Calculated properties

When ZnPbSSe in P2/m, No. 10 is calculated with PET-OMAD-S (machine-learned potential), the formation enthalpy is -0.32 eV per atom.
We ran HSE06+D3 on C<sub>8</sub>H<sub>4</sub>As<sub>2</sub> in P2<sub>1</sub>/c, No. 14 (at 2 GPa) and found that its theoretical electronic band gap is 1.75 eV.